Computed values

formula  system  functional  remark  F binding energy relative to interstitial F 5.8 Å into a-In<sub>2</sub>O<sub>3</sub>, positive if bound, E<sub>F</sub> at the VBM of a-In<sub>2</sub>O<sub>3</sub> [eV]
Al on In's site with added F near the interface of amorphous HfO2 on amorphous In2O3  0.3 Å into the amorphous In2O3 from interface 1  r2SCAN  one site in one model; its depth differs with its charge; not checked against measurements  -0.01